Calculated properties

amorphous multicomponent oxide with In, Ga and Zn cations in a mole ratio of 1:4:1, O atom (neighbours Ga at 1.89 Å (which has 5 O), Ga at 2.01 Å (6 O), In at 2.22 Å (5 O)), no defects, quench #2, broadening = 1 eV, energy calibrated to expt. ZnO peak by LAK with a full core hole on r2SCAN geometries (remark: such values missed their lab check; a learned potential made the glass) → O K-edge XANES onset energy at σ = 0.25 Mb 531.89 eV, center of mass of the O K-edge XAS spectrum between 528 and 548 eV 538.61 eV, O K-edge XANES peak energy (peak 1 of 3) 534.8 eV, hν at the 2nd of 3 O K-edge absorption maxima 539.5 eV, energy of the 3rd of 3 peaks in the O K-edge XAS spectrum 541.2 eV
NbN (space group P-6m2, No. 187), Cd_N by RPBE on r2SCAN geometries (remark: not checked against measurements; a structure wasn't relaxed in its final electronic state) → solution energy of Cd relative to bulk Cd and N2 11.77 eV
the reaction TaCl5* → TaCl4* + Cl* on Al-terminated Al3Ta(110) precovered with 17.2 H per nm², 1.4 nm² cell by harmonic transition-state theory on rev-vdW-DF2 (remark: this method missed its lab check on clean surfaces' barriers; the surface itself rearranges; the search may have missed a lower arrangement of the layer; may include a further rebuilding of the surface; any barrier to entering the layer is left out; may be too fast, as any rise to the separated fragments isn't counted) → log10 of the reactive uptake coefficient at 300 °C, excluding site blocking by the layer 0.0
polar orthorhombic (Pca21) Hf0.5Zr0.5O2 with K on 6.25% of the cation sites and compensating vacancies on 4.69% of the O sites, stress-free, one quasi-random Hf15Zr15K2O61 cell, single domain, axis 1 the long one and 3 along the polarization as counted from fluorite by r²SCAN (remark: not checked against measurements; a more distorted form of the stress-free polar phase is lower) → second-order elastic constant C44 79 GPa, second-order elastic constant C55 75 GPa, second-order elastic constant C66 100 GPa